DFT results

dicobalt hexacarbonyl tert-butylacetylene adsorbed on bare NiSi(010), in the setting Pnma, whose b is the shortest axis (not dissociated, surface concentration 0.44E14 cm-2) was studied in rev-vdW-DF2 (remark: not checked against measurements; partly dissociated, with a bond stretched by over 18%; the thin slab distorts; the surface is metastable, as it has a lower form; a bond of the surface opens), where its adsorption energy E<sub>ads</sub> (negative = exothermic) equals -2.78 eV.
Within ωB97M-V/SMD//B3LYP-D4 with no outer waters, the [AlF(OH)(H<sub>2</sub>O)<sub>4</sub>]⁺ cation in water (singlet state, octahedral geometry) is found to have a WBI(Al–F) of 0.48, a WBO(Al–OH) of 0.57, a smallest Wiberg bond order among the Al–OH2 bonds of 0.32 and a largest Al–O(water) Wiberg bond index of 0.33.
Within DFT (r2SCAN), substitutional Mo on the Ta site in Ta<sub>4</sub>N<sub>3</sub> (I4/mmm) (ordered alloy, lowest of the nonequivalent lattice sites) (remark: not checked against measurements) is found to have a solution energy of Mo relative to bulk Mo and bulk Ta of 1.13 eV.
the reaction Rh(acac)(CO)2* → Rh(acac)(CO)* + CO* on Rh(211) (acac: acetylacetonate) was studied in rev-vdW-DF2 (remark: this method puts whole depositions too far uphill), where its reaction energy relative to isolated adsorbed species, without coadsorbate interactions equals -0.26 eV.
the CH<sub>3</sub>O/ZrSi<sub>2</sub>(021) adlayer (Si-terminated substrate, axes c < a < b) (simulation cell of 0.92 nm² in the surface plane) was studied in RPBE//rev-vdW-DF2 (remark: not checked against measurements; the surface itself rearranges), where its mean formation energy per adsorbate at 6.6 per nm², referenced to CH<sub>4</sub>(g), H<sub>2</sub>O(g) and H<sub>2</sub>(g) equals 0.70 eV, its mean formation energy per adsorbate at 7.6 per nm², referenced to CH<sub>4</sub>(g), H<sub>2</sub>O(g) and H<sub>2</sub>(g) equals 0.78 eV, its mean formation energy per adsorbate at 8.7 per nm², referenced to CH<sub>4</sub>(g), H<sub>2</sub>O(g) and H<sub>2</sub>(g) equals 0.89 eV, its mean formation energy per adsorbate at 9.8 per nm², referenced to CH<sub>4</sub>(g), H<sub>2</sub>O(g) and H<sub>2</sub>(g) equals 0.98 eV and its mean formation energy per adsorbate at 10.9 per nm², referenced to CH<sub>4</sub>(g), H<sub>2</sub>O(g) and H<sub>2</sub>(g) equals 1.17 eV.
Within DFT (r2SCAN), the Σ15 (5-12)[11-2] symmetric tilt grain boundary in diamond-cubic Si (remark: may depend on the cell's size) is found to have a shortest Si–Si interatomic distance of 2.27 angstrom.
Within rev-vdW-DF2//r²SCAN+rVV10, the reaction C6H13S* → C6H12 + SH* at a full inhibitor layer of hexanethiol (bound by HexSH → C6H13S* + ½ H2; 5.7 per nm²) on bare Ru(0001) slab (lateral cell area: 1.57 nm²) (remark: r2SCAN+rVV10 missed its lab check on layers' densities and losses; other bonds change too) is found to have a reaction energy with products at infinite separation of 1.79 eV and a reaction energy for desorption of the gaseous product of 0.46 eV.
Within r²SCAN+rVV10, cation-codoped polar orthorhombic Hf<sub>0.5</sub>Zr<sub>0.5</sub>O<sub>2</sub> containing Gd (12.5% of cation sites) and Ta (12.5% of cation sites) (zero external stress, one special quasi-random Hf<sub>12</sub>Zr<sub>12</sub>Gd<sub>4</sub>Ta<sub>4</sub>O<sub>64</sub> cell, domain-wall-free switching with interchange of the spacer and polar layers) is found to have a mean anion travel with respect to the cation sublattice of 0.569 angstrom and an effective anion charge averaged over the switching path of -1.96 e.